DFT results

## Ni(111) with a terrace Cl density of 1.2 per nm², etch step *Ni + *Cl → NiCl(g) (the Ni is an adatom, and takes Cl from the terrace), 0.83 nm² cell
r2SCAN+rVV10 results
transition-state Bader charge of the reacting Cl atom: -0.56 e